Computed values

crystal & space group & experiment & theory & result \\
\hline
YbPt2Sb & P63/mmc & - & PBE & theoretical density 13.77 g/cm³; energy relative to competing phases 68 meV atom⁻¹; cohesion energy 4.65 eV per atom; DOS at the Fermi level 1.21 per eV per atom \\
thallium tin triiodide & Cmcm & - & r2SCAN & theoretical density 5.71 g/cm³; energy relative to competing phases -4 meV atom⁻¹; cohesion energy 2.45 eV per atom \\
tellurium(VI) oxide & R-3c & density 5.07 g/cm³ & r2SCAN & theoretical density 6.32 g/cm³; energy relative to competing phases -52 meV atom⁻¹; cohesion energy 3.63 eV per atom \\
GePO2F5 & I212121 & - & r2SCAN & theoretical density 3.20 g/cm³; cohesion energy 4.42 eV per atom \\
β-palladium monohydride & - & cohesive energy 3.29 eV per atom & r2SCAN & theoretical density 10.34 g/cm³; energy relative to competing phases 51 meV atom⁻¹; cohesion energy 3.28 eV per atom; DOS at the Fermi level 0.22 per eV per atom \\
lutetium orthoaluminate & Pnma & density 8.3 g/cm³ (perovskite, single crystal, Ce-activated) & r2SCAN & theoretical density 8.37 g/cm³; energy relative to competing phases 8 meV atom⁻¹; cohesion energy 6.90 eV per atom \\
SrBe3O4 & P-62c & - & PBE & theoretical density 3.57 g/cm³; energy relative to competing phases -17 meV atom⁻¹; cohesion energy 5.91 eV per atom \\
K2AuAs & C2/c & - & r2SCAN & theoretical density 4.43 g/cm³; cohesion energy 2.59 eV per atom \\
Bi2VO5 & Cmc21 & - & r2SCAN & theoretical density 7.78 g/cm³; energy relative to competing phases 56 meV atom⁻¹; cohesion energy 4.74 eV per atom \\
LiMg6GaO8 & Fm-3m & - & HSE06 & theoretical density 3.97 g/cm³; energy relative to competing phases 11 meV atom⁻¹ \\
laurite (ruthenium(IV) sulfide) & - & density 6.22 g/cm³ (laurite, from X-ray cell), cohesive energy 4.88 eV per atom & PBE & theoretical density 6.09 g/cm³; energy relative to competing phases -314 meV atom⁻¹; cohesion energy 4.86 eV per atom \\
GdMn4Al8 & I4/mmm & - & r2SCAN & theoretical density 4.82 g/cm³; energy relative to competing phases -2 meV atom⁻¹; cohesion energy 3.87 eV per atom; DOS at the Fermi level 0.46 per eV per atom \\